Calculated properties

Q: What does LC-ωPBE-D3(BJ)/SMD//B3LYP-D4 give for the aqueous reaction S(O)2(OH)(OOH) + Ge(OH)(GeH3)3 → H2SO4 + Ge(OH)(GeH3)2(OGeH3) (undissociated molecules at 1 mol/L in pure water, no explicit solvent) (remark: checked against only a few measurements)?
A: The Δ_rG(25 °C) is -387.2 kJ mol⁻¹.

Q: What does ωB97M-V/SMD//B3LYP-D4 give for the transformation of H2O plus GeH(GeH3)(SiH3)2 into H2 plus Ge(OH)(GeH3)(SiH3)2 under aqueous conditions (undissociated species, c = 1 mol/L, pure H2O as implicit solvent only) (remark: checked against only a few measurements)?
A: The Δ_rG(25 °C) is 13.6 kJ mol⁻¹ and the ΔE_rxn (electronic) is 28.0 kJ mol⁻¹.

Q: What does LC-ωPBE-D3(BJ)/SMD//B3LYP-D4 give for the transformation of NH2OH plus Ge(OH)(SiH3)3 into Ge(OH)(ONH2)(SiH3)2 plus SiH4 under aqueous conditions (undissociated species, c = 1 mol/L, pure H2O as implicit solvent only) (remark: checked against only a few measurements)?
A: The Δ_rG(25 °C) is -9.0 kJ mol⁻¹.

Q: What does DLPNO-CCSD(T)/CBS//B3LYP-D4 plus ωB97M-V/SMD solvation give for the transformation of H2O plus Si(OH)3(SiH2F) into SiH3F plus Si(OH)4 under aqueous conditions (undissociated species, c = 1 mol/L, pure H2O as implicit solvent only) (remark: checked against only a few measurements)?
A: The Δ_rG(25 °C) is -134.9 kJ mol⁻¹.

Task: estimate the PBE0-D3(BJ)/SMD//B3LYP-D4 result for the aqueous reaction H2O + [SiF3(OAl(OH)3)]⁻ → SiF3(OH) + [Al(OH)4]⁻ (undissociated species, c = 1 mol/L, pure H2O as implicit solvent only) (remark: checked against only a few measurements).
Answer: Δ_rG(25 °C) 41.9 kJ mol⁻¹

Task: estimate the r2SCAN-D4/SMD//B3LYP-D4 result for CH3COOH + SiF3(OSiH3) → SiF3(OC(O)(CH3)) + SiH3(OH) in water (undissociated species, c = 1 mol/L, pure H2O as implicit solvent only) (remark: checked against only a few measurements).
Answer: Δ_rG(25 °C) 40.7 kJ mol⁻¹

Task: estimate the r2SCAN-D4/SMD//B3LYP-D4 result for the transformation of SiH3(CH3) plus H2O into SiH2(OH)(CH3) plus H2 under aqueous conditions (undissociated species, c = 1 mol/L, pure H2O as implicit solvent only) (remark: checked against only a few measurements).
Answer: Δ_rG(25 °C) -70.1 kJ mol⁻¹

Task: estimate the PBE0-D3(BJ)/SMD//B3LYP-D4 result for H3PO4 + SiF(OH)2(CH2SiH3) → SiH3(CH3) + SiF(OH)2(OP(O)(OH)2) in aqueous solution (undissociated species, c = 1 mol/L, pure H2O as implicit solvent only) (remark: checked against only a few measurements).
Answer: Δ_rG(25 °C) -72.2 kJ mol⁻¹

Task: estimate the ωB97M-V/SMD//B3LYP-D4 result for the transformation of NH2OH plus SiH(OH)2(SiH3) into SiH(OH)2(ONH2) plus SiH4 under aqueous conditions (undissociated species, c = 1 mol/L, pure H2O as implicit solvent only) (remark: checked against only a few measurements).
Answer: Δ_rG(25 °C) -118.8 kJ mol⁻¹ and ΔE_rxn (electronic) -116.5 kJ mol⁻¹

Q: What does LC-ωPBE-D3(BJ)/SMD//B3LYP-D4 give for the transformation of S(O)2(OH)(OOH) plus SiF(OH)2(CH2SiH3) into H2SO4 plus SiF(OH)2(OCH2SiH3) under aqueous conditions (undissociated species, c = 1 mol/L, pure H2O as implicit solvent only) (remark: checked against only a few measurements)?
A: The Δ_rG(25 °C) is -321.9 kJ mol⁻¹.

Task: estimate the DLPNO-CCSD(T)/CBS//B3LYP-D4 plus ωB97M-V/SMD solvation result for the transformation of CH3C(O)OOH plus GeH2F(SiH3) into CH3COOH plus GeH2F(OSiH3) under aqueous conditions (undissociated species, c = 1 mol/L, pure H2O as implicit solvent only) (remark: checked against only a few measurements).
Answer: Δ_rG(25 °C) -456.2 kJ mol⁻¹

Q: What does DLPNO-CCSD(T)/CBS//B3LYP-D4 plus ωB97M-V/SMD solvation give for the aqueous reaction HOOCCOOH + W(O)2(OH)(OW(O)2(OH)) → W(O)2(OH)(OC(O)(C(O)(OH))) + W(O)2(OH)2 (undissociated species, c = 1 mol/L, pure H2O as implicit solvent only) (remark: checked against only a few measurements)?
A: The Δ_rG(25 °C) is 40.0 kJ mol⁻¹.

Task: estimate the DLPNO-CCSD(T)/CBS//B3LYP-D4 plus ωB97M-V/SMD solvation result for the transformation of HF plus Al(OH)2(PH2)(H2O) into PH3 plus AlF(OH)2(H2O) under aqueous conditions (undissociated species, c = 1 mol/L, pure H2O as implicit solvent only) (remark: checked against only a few measurements; the continuum hydrates HF too weakly).
Answer: Δ_rG(25 °C) -150.6 kJ mol⁻¹

Task: estimate the DLPNO-CCSD(T)/CBS//B3LYP-D4 plus ωB97M-V/SMD solvation result for the transformation of HCl plus AlCl2(PH2)(H2O) into PH3 plus AlCl3(H2O) under aqueous conditions (undissociated species, c = 1 mol/L, pure H2O as implicit solvent only) (remark: checked against only a few measurements).
Answer: Δ_rG(25 °C) -116.0 kJ mol⁻¹

Task: estimate the DLPNO-CCSD(T)/CBS//B3LYP-D4 plus ωB97M-V/SMD solvation result for the transformation of H2O2 plus HfF3(NH2) into NH3 plus HfF3(OOH) under aqueous conditions (undissociated species, c = 1 mol/L, pure H2O as implicit solvent only) (remark: checked against only a few measurements).
Answer: Δ_rG(25 °C) -78.4 kJ mol⁻¹

Task: estimate the ωB97M-V/C-PCM//B3LYP-D4 result for the aqueous reaction H2O + H16Ge10 (SMILES [GeH2]1[GeH]2[GeH2][GeH]3[GeH2][GeH]1[GeH2][GeH]([GeH2]2)[GeH2]3) → H18Ge10O (SMILES [OH][GeH2][GeH]1[GeH2][GeH]2[GeH2][GeH2][GeH2][GeH]([GeH2]1)[GeH2]2) (undissociated species, c = 1 mol/L, pure H2O as implicit solvent only) (remark: checked against only a few measurements).
Answer: Δ_rG(25 °C) 55.0 kJ mol⁻¹

Q: What does r2SCAN-D4/SMD//B3LYP-D4 give for the transformation of SiH2F(SiH3) plus HOCl into HCl plus SiH2F(OSiH3) under aqueous conditions (undissociated species, c = 1 mol/L, pure H2O as implicit solvent only) (remark: checked against only a few measurements)?
A: The Δ_rG(25 °C) is -442.5 kJ mol⁻¹.

Task: estimate the ωB97M-V/C-PCM//B3LYP-D4 result for the aqueous reaction NH2OH + SiH(OH)(SiH3)2 → Si(OH)(ONH2)(SiH3)2 + H2 (undissociated molecules at 1 mol/L in pure water, no explicit solvent) (remark: checked against only a few measurements).
Answer: Δ_rG(25 °C) -70.6 kJ mol⁻¹

Task: estimate the PBE0-D3(BJ)/SMD//B3LYP-D4 result for the reaction HF + SiF3(Ge(SiH3)3) → SiF4 + GeH(SiH3)3 in aqueous solution (undissociated species, c = 1 mol/L, pure H2O as implicit solvent only) (remark: checked against only a few measurements; the continuum hydrates HF too weakly).
Answer: Δ_rG(25 °C) -90.8 kJ mol⁻¹

Task: estimate the LC-ωPBE-D3(BJ)/SMD//B3LYP-D4 result for the aqueous reaction SiH2F(SiH3) + H2O → SiHF(OH)(SiH3) + H2 (undissociated molecules at 1 mol/L in pure water, no explicit solvent) (remark: checked against only a few measurements).
Answer: Δ_rG(25 °C) -76.8 kJ mol⁻¹

Task: estimate the LC-ωPBE-D3(BJ)/SMD//B3LYP-D4 result for the reaction Si(OH)3(OC(O)(CH3)) + HF = CH3COOH + SiF(OH)3 (aqueous, as written) (undissociated species, c = 1 mol/L, pure H2O as implicit solvent only) (remark: checked against only a few measurements; the continuum hydrates HF too weakly).
Answer: Δ_rG(25 °C) -57.1 kJ mol⁻¹

Task: estimate the ωB97M-V/C-PCM//B3LYP-D4 result for the transformation of Si(CH3)2(CH2Cl)(OSiH3) plus H2O into Si(OH)(CH3)2(CH2Cl) plus SiH3(OH) under aqueous conditions (undissociated species, c = 1 mol/L, pure H2O as implicit solvent only) (remark: checked against only a few measurements).
Answer: Δ_rG(25 °C) 7.9 kJ mol⁻¹

Task: estimate the PBE0-D3(BJ)/SMD//B3LYP-D4 result for the aqueous reaction CH3C(O)OOH + H16GeO2Si9 (SMILES O[Si]1(O)[SiH]2[SiH2][SiH]3[SiH2][SiH]([SiH2]2)[SiH2][GeH]1[SiH2]3) → CH3COOH + H16GeO3Si9 (SMILES O[Si]1(O)[O][GeH]2[SiH2][SiH]3[SiH2][SiH]([SiH2][SiH]1[SiH2]3)[SiH2]2) (undissociated species, c = 1 mol/L, pure H2O as implicit solvent only) (remark: checked against only a few measurements).
Answer: Δ_rG(25 °C) -425.8 kJ mol⁻¹

Task: estimate the PBE0-D3(BJ)/SMD//B3LYP-D4 result for H3PO4 + AlCl2(AsH2)(H2O) → P(O)(OH)2(OAlCl2(H2O)) + AsH3 in water (undissociated species, c = 1 mol/L, pure H2O as implicit solvent only) (remark: checked against only a few measurements).
Answer: Δ_rG(25 °C) -101.7 kJ mol⁻¹

Task: estimate the ωB97M-V/C-PCM//B3LYP-D4 result for the transformation of HCl plus Se(GeH3)(GeH2OH) into SeH(GeH3) plus GeH2Cl(OH) under aqueous conditions (undissociated species, c = 1 mol/L, pure H2O as implicit solvent only) (remark: checked against only a few measurements).
Answer: Δ_rG(25 °C) -19.6 kJ mol⁻¹

Task: estimate the ωB97M-V/SMD//B3LYP-D4 result for the aqueous reaction H2O + Si(OH)3(SiH2PH2) → Si(OH)4 + SiH3(PH2) (undissociated molecules at 1 mol/L in pure water, no explicit solvent) (remark: checked against only a few measurements).
Answer: Δ_rG(25 °C) -127.7 kJ mol⁻¹ and ΔE_rxn (electronic) -109.8 kJ mol⁻¹

Q: What does LC-ωPBE-D3(BJ)/SMD//B3LYP-D4 give for the transformation of Br2 plus AlCl2(AsH2)(H2O) into AsH2Br plus AlBrCl2(H2O) under aqueous conditions (undissociated species, c = 1 mol/L, pure H2O as implicit solvent only) (remark: checked against only a few measurements)?
A: The Δ_rG(25 °C) is -247.7 kJ mol⁻¹.